Calculated properties

[DFT-HSE06] Ga vacancy with added 2 H near the interface of Al2O3 on As-terminated In0.5Ga0.5As(001), 5.4 Å into the In0.5Ga0.5As from interface 1, the upper As-terminated (001) face of In0.5Ga0.5As against Al2O3 (remark: one site in one model; this method missed its lab check): transition level above valence band of In0.5Ga0.5As (+1/-1) = 0.03 eV